Formula, Space group, Method, Theoretical largest eigenvalue gap in the neighborhood of the Fermi level [eV], Theoretical E_LUMO − E_HOMO [eV]
ordered Cd0.6Zn0.4S0.6Te0.4, No. 8, r²SCAN+D3(BJ)-ATM, 1.081, 1.081